Ti5TaSb2 [P-4m2] by DFT-PBEsol => ΔEf -0.39 eV per atom